Simulation summary

When In substituting for Be in bromellite (BeO) is calculated with DD-RSH-CAM, the nearest-neighbour In–O distance, charge state -3 is 2.19 Å, the In dopant offset from the lattice site at q = -3 is 0.21 Å, the nearest-neighbour In–O distance, charge state -5 is 2.17 Å and the In dopant offset from the lattice site at q = -5 is 0.29 Å. When In on Al's site in YAG (Y3Al5O12) (Ia-3d) (on the 16a site with 6 O neighbours at a mean 1.92 Å) is calculated with DFT-r2SCAN (remark: this charge state isn't settled), the nearest-neighbour In–O distance, charge state +1 is 2.11 Å and the In dopant offset from the lattice site at q = +1 is 0.04 Å. We ran DFT-r2SCAN on In on Si's site in Si2ON2 (Cmc21) and found that its nearest-neighbour In–O distance, charge state 0 is 1.95 Å, its In dopant offset from the lattice site at q = 0 is 0.36 Å, its nearest-neighbour In–O distance, charge state -1 is 1.96 Å, its In dopant offset from the lattice site at q = -1 is 0.22 Å, its nearest-neighbour In–N distance, charge state -3 is 2.12 Å and its In dopant offset from the lattice site at q = -3 is 0.71 Å. When In substituting for W in WO3 (P2_1/c) is calculated with DFT-HSE06 (remark: this charge state isn't settled), the nearest-neighbour In–O distance, charge state +1 is 2.03 Å, the In dopant offset from the lattice site at q = +1 is 0.40 Å, the nearest-neighbour In–O distance, charge state 0 is 2.01 Å, the In dopant offset from the lattice site at q = 0 is 0.48 Å, the nearest-neighbour In–O distance, charge state -3 is 2.06 Å and the In dopant offset from the lattice site at q = -3 is 0.10 Å. We ran DFT-r2SCAN on In on Ta's site in B-Ta2O5 (C2/c) and found that its nearest-neighbour In–O distance, charge state 0 is 2.00 Å, its In dopant offset from the lattice site at q = 0 is 0.28 Å, its nearest-neighbour In–O distance, charge state -1 is 2.07 Å, its In dopant offset from the lattice site at q = -1 is 0.08 Å, its nearest-neighbour In–O distance, charge state -2 is 2.04 Å and its In dopant offset from the lattice site at q = -2 is 0.04 Å. We ran DFT-r2SCAN on In substituting for Al in MgAl2O4 spinel (remark: this charge state isn't settled) and found that its nearest-neighbour In–O distance, charge state +1 is 2.08 Å and its In dopant offset from the lattice site at q = +1 is 0.02 Å. When In substituting for Hf in HfZrO4 (P2_1) (atomically ordered alloy) is calculated with DFT-HSE06, the nearest-neighbour In–O distance, charge state +1 is 2.06 Å, the In dopant offset from the lattice site at q = +1 is 0.15 Å, the nearest-neighbour In–O distance, charge state -1 is 2.08 Å and the In dopant offset from the lattice site at q = -1 is 0.06 Å.